Calculated properties

- Sr₂PtGa [R3m, no. 160]: r²SCAN total magnetic moment per atom 0.00 μB per atom
- Na₄PbBi₃ [Pmma, no. 51], (210) surface: r2SCAN+rVV10 surface energy per unit area 0.48 J/m^2
- Ta₆Nb₅Rh [Immm, no. 71]: PBEsol calculated density 13.33 g/cm³, formation energy with respect to competing phases 14 meV atom⁻¹, Fermi-level density of states 0.95 per eV per atom
- wolframite InTaO4 [P2/c], temperature: 300: HSE06 HSE06 lattice thermal conductivity κ_lat in the c direction at 300 K from the phonon Boltzmann equation 15.34 W/(m K)